Si at the Σ11 (113)[1-10] symmetric tilt grain boundary in bcc W (substituting for W, 1.0 solute atoms per nm²) was studied in LAK + Landauer transport (remark: the same calculation in r2SCAN missed its lab check on pure metals' clean boundaries; may not be converged), where its specific resistance added to the clean boundary's equals 0.020 fΩ m², its specific resistance equals 1.49 fΩ m², its mean electron reflection probability equals 52.9 % and its Landauer conductance per area equals 0.3543 ×10¹⁵ S/m².

Within LAK + Landauer transport, Mg-doped Σ5 (310)[001] symmetric tilt grain boundary in fcc Ir (substituting for Ir, 4.28 solute atoms per nm²) (remark: the same calculation in r2SCAN missed its lab check on pure metals' clean boundaries; the solute changed the boundary's structure; may not be converged) is found to have a specific resistance added to the clean boundary's of -0.047 fΩ m², a specific resistance of 0.772 fΩ m², a mean electron reflection probability of 60.9 % and a Landauer conductance per area of 0.7885 ×10¹⁵ S/m².